DFT results

1. MnS2O6F2 (space group P-3, trigonal): r2SCAN+U+rVV10 mean electron mass 0.61 m_e